Calculated properties

trigonal Sn₂PdAg (space group P-3m1) by MACE-MPA-0 (machine-learned potential) => heat of formation -0.25 eV per atom